1. substitutional scandium impurity at the Σ5 (310)[001] symmetric tilt grain boundary in face-centered cubic copper, one Sc atom per 0.20 nm² of boundary, pulled along its normal at 0 K with the lateral lattice held, 40-site bicrystal 3.6 Å across at its narrowest with boundaries 12 Å apart: DFT (PBEsol) (remark: not checked against measurements; too small to tell from the scatter between runs) change in the ideal tensile strength from the clean boundary's 4.6 %